1. NiTi (space group Pnma): r2SCAN+rVV10 formation energy from the elements -0.41 eV per atom [measured: NiTi (phase not stated): formation enthalpy = -15.9 kcal/mol (298 K)]
2. In₃Sc₄Se₈Tl (space group R-3m, #166): LDA (remark: doubtful: it includes the strain energy of another functional's geometry) formation energy from the elements -1.26 eV per atom
3. AlCa₂F₈ (space group C2/m, #12): r²SCAN formation energy from the elements -3.65 eV per atom
4. Cd3HgSSe3 (space group Amm2): LAK (remark: doubtful: it includes the strain energy of another functional's geometry) formation energy from the elements -0.64 eV per atom
5. ClCr₂F₂I₅Tl₄ (space group C2/m, #12): HSE (remark: doubtful: it includes the strain energy of another functional's geometry) formation energy from the elements -1.24 eV per atom
6. TaW₂ (space group P6₃/mmc, #194): r²SCAN formation energy from the elements 0.09 eV per atom
7. Pd₃Sr₂ (space group Cmce, #64): MACE-MPA-0 (machine-learned potential) formation energy from the elements -0.63 eV per atom
8. TaAlB (space group Cmcm): LDA (remark: doubtful: it includes the strain energy of another functional's geometry) formation energy from the elements -0.53 eV per atom
9. Al₃RhRu₃Ti (space group P4mm, #99): HSE (remark: doubtful: it includes the strain energy of another functional's geometry) formation energy from the elements -1.01 eV per atom
10. Y4Hf2As5P (space group Cm): PET-OMat-S (machine-learned potential) formation energy from the elements -1.39 eV per atom
11. Cu₄RhTa (space group F-43m, #216): GGA-PBEsol formation energy from the elements -0.14 eV per atom
12. MoSiZr (space group Pnma, #62): AM05 (remark: doubtful: it includes the strain energy of another functional's geometry) formation energy from the elements -0.79 eV per atom
13. Ag₄CoFeSc₆ (space group Amm2, #38): HSE formation energy from the elements -0.12 eV per atom
14. Be2GeSiAs3P (space group P1): HSE formation energy from the elements -0.31 eV per atom
15. Al₃CoRu₂ (space group P-3m1, #164): MACE-MPA-0 (machine-learned potential) formation energy from the elements -0.65 eV per atom
16. URe3O12 (space group Im-3m): r²SCAN formation energy from the elements -1.96 eV per atom